{"formula": "K2N2F", "sg": "P-1", "case": "C substituting for N, 1 in 14", "xc": "DFT (r2SCAN)", "density of states within about 0.4 eV of the Fermi level [states/eV per atom]": 0.352}
{"formula": "orthorhombic LaNi₂In", "sg": "Pmma", "case": "Ag_In, substituted fraction x = 1/8", "xc": "hybrid DFT (HSE06)", "density of states within about 0.4 eV of the Fermi level [states/eV per atom]": 0.424}
{"formula": "monoclinic Zr₆C₂N₃O", "sg": "C2/m", "xc": "hybrid DFT (HSE06)", "density of states within about 0.4 eV of the Fermi level [states/eV per atom]": 0.218, "energy of mixing from Zr6C5O and Zr6N5O in the C2/m structure [meV/atom]": -40.44}
{"formula": "hexagonal TaSnSe₂", "sg": "P6₃/mmc", "case": "Hf_Ta, substituted fraction x = 1/8", "xc": "DFT (LDA)", "density of states within about 0.4 eV of the Fermi level [states/eV per atom]": 0.448}